Mo3S5Te, neutral sulfur vacancy (VS) (site 4 of 5) in a sheet, 27-atom supercell / DFT-PBEsol (remark: doubtful) / electron affinity (EA): 4.24 eV
Sr2AlGeP (P2_1/m, monoclinic), (010) slab, d_slab = 16.9 Å / DFT (LDA) / electron affinity (EA): 2.87 eV
AcZn2VN4 (I-42m, tetragonal), (100) slab, d_slab = 13.4 Å / BEEF-vdW / electron affinity (EA): 4.53 eV
CrAlSe3 (P2_1/m, monoclinic), 2D slab, layer count 1 / rVV10 / electron affinity (EA): 4.78 eV
LaCoPoO6 (P312, trigonal), (11-20) slab, d_slab = 10.4 Å / vdW-DF2 / electron affinity (EA): 5.64 eV
In2STe2 (Imm2), (100) surface, 4.4 Å film / DFT-HSE06 / electron affinity (EA): 3.53 eV
scandium oxyiodide (ScOI), bromine substitutional on iodine (BrI) (2-fold site) in a sheet, Br doping level: 25% / DFT-HSE06 (remark: doubtful) / electron affinity (EA): 3.36 eV
K2CuVS4 (Fddd, orthorhombic), (100) slab, d_slab = 4.0 Å / DFT-r2SCAN / electron affinity (EA): 3.88 eV